Calculated properties

* FeRuAlSi [F$\bar{4}$3m]: DFT-r2SCAN imaginary part of the interband dielectric function at 0.5 eV 47, imaginary part of the interband dielectric function at 0.75 eV 22, imaginary part of the interband dielectric function at 1 eV 9.4, imaginary part of the interband dielectric function at 1.25 eV 6.6, imaginary part of the interband dielectric function at 1.5 eV 8.2, imaginary part of the interband dielectric function at 2 eV 16
* BaGdAgTe$_2$Se [Cmcm]: r2SCAN+rVV10 V/N 30.3 Å³ per atom
* ordered K$_{0.75}$Li$_{0.25}$Si [Pnma]: DFT-r2SCAN electron DOS effective mass 1.9 m0, effective density of states in the conduction band at room temperature 6.3e+19 cm⁻³, splitting between the lowest and second-lowest conduction bands 0.00 eV, m$_h$* 2.2 m0, valence-band density-of-states effective mass 4.6 m0, N$_v$ at room temperature 2.5e+20 cm⁻³
* AcCO [C2/m]: DFT-r2SCAN d$_{NN}$(C–C) 1.25 Å, shortest Ac–O distance 2.49 Å
* SrNi3Zn2 [P6/mmm]: DFT-r2SCAN reflectivity for light of wavelength 450 nm 42 %, reflectivity for light of wavelength 550 nm 56 %, reflectivity for light of wavelength 633 nm 63 %, reflectivity for light of wavelength 650 nm 64 %
* ZnNiP2O7 [P21/c]: r2SCAN+U shifted to the HSE06 gap direct absorption onset at α = 1 μm⁻¹ 5.84 eV, theoretical blueshift of the absorption onset from the bandgap 0.17 eV, direct absorption onset at α = 10 μm⁻¹ 7.20 eV, direct absorption coefficient at 589 nm 0.00 per μm, photovoltaic efficiency limit of a 0.5 μm film from direct optical transitions 0.0 %
* KFeBP2O8(OH) [P21/c]: r2SCAN+U bulk modulus B 41 GPa
* RbCrVI6 [P312]: r2SCAN + SOC magneto-crystalline anisotropy energy density K$_{MCA}$ 0.31 MJ/m³, MCA energy 0.36 meV per magnetic atom, total spin magnetisation (μ₀M_spin) 0.19 T
* Cu$_2$MnTi$_3$S$_8$ [R$\bar{3}$m]: DFT-r2SCAN local magnetic moment on Cu -0.04 Bohr magnetons, local magnetic moment on Mn 3.92 Bohr magnetons, local magnetic moment on Ti 0.22 Bohr magnetons
* Ni$_3$AgSi$_6$ [R$\bar{3}$m]: DFT-r2SCAN absorptive part ε$_2$ of the interband dielectric function averaged from 800 to 2500 nm 18
* ScHf$_7$Zr$_2$ [Cmmm]: DFT-r2SCAN d$_{NN}$(Hf–Hf) 2.79 Å, d$_{NN}$(Zr–Zr) 2.86 Å, shortest Hf–Zr distance 2.96 Å, shortest Sc–Hf distance 3.03 Å
* ZnGaF$_6$ [R$\bar{3}$]: DFT-r2SCAN local magnetic moment on Zn 0.28 Bohr magnetons
* Mg$_2$GaCrN$_4$ [Pmn2$_1$]: DFT-r2SCAN number of 2p electrons per nitrogen atom in filled states 4.4, mean energy of the filled nitrogen 2p states measured from the valence band edge -3.65 eV
* La2TaNbN5 [Cmc21]: DFT-r2SCAN absorptive part ε$_2$ of the interband dielectric function averaged from 800 to 2500 nm 11
* Li$_2$HoSbS$_4$ [P2/m]: DFT-HSE06 (remark: 4f levels left out) theoretical minimum direct energy gap 2.43 eV, theoretical band gap including spin-orbit coupling 1.97 eV, theoretical E$_g$^dir (with SOC) 2.38 eV
* Ca2(O2)F5 [Cmmm]: DFT-r2SCAN c-axis hole mass m$_h$,c 3.9 m0